Computed values

compound  space group  system  theory  result
CdZn2S3  Cmc21, #36  temperature: 300, mass of: Cd, mass: 200.6  Boltzmann equation in r2SCAN, with Cd's mass set to 200.6  directionally averaged κ_L at room temperature from the r2SCAN phonon BTE with one element's mass altered 8.11 W/(m·K); phonon thermal conductivity κ_ph in the highest-κ direction at room temperature, from the Boltzmann equation with r2SCAN and a modified mass for one element 8.27 W/(m·K); lattice thermal conductivity along the least conductive direction at room temperature (BTE, r2SCAN, one element's atomic mass modified) 7.96 W/(m·K); κ_L,max/κ_L,min at room temperature (r²SCAN, BTE, mass of one element modified) 1.04; direction-averaged κ_L at room temperature without isotope scattering (r2SCAN phonon BTE, modified atomic mass for one element) 8.39 W/(m·K); average phonon linewidth-to-frequency ratio at room temperature from the r2SCAN Boltzmann transport equation with the mass of one element modified 1.10 %
SmPd2Al3  P6/mmm, #191  -  r2SCAN  ρ_calc 6.91 g/cm3; formation energy with respect to competing phases -50 meV atom⁻¹; DOS at the Fermi level 0.40 per eV per atom
RbAuS  Cmcm, #63  -  AMSET (on HSE06's bands)  μ_e in the photodiode 17.0 cm²/Vs; mobility μ_p of holes in the photodiode material 5.3 cm²/Vs
HfNbC2  I41/amd, #141  -  r2SCAN  mean atomic volume 11.8 Å³/atom
V3S4  C2/m, #12  -  r2SCAN  G-modulus 64 GPa; Young modulus 154 GPa
BeCdSi2Sb4  I-4, #82  -  r2SCAN  largest eigenvalue of κ_lat (r2SCAN, phonon BTE, T = 300 K) 16.13 W/(m·K)
CuBe2GaTe4  I-4, #82  temperature: 600, bands: hse06, carriers: holes, doping: 19  strained cells' levels (r2SCAN, without spin-orbit coupling)  hole deformation potential 1.4 eV
m-Li2ZrO3  -  -  PBE0  net magnetization 0.00 μB per atom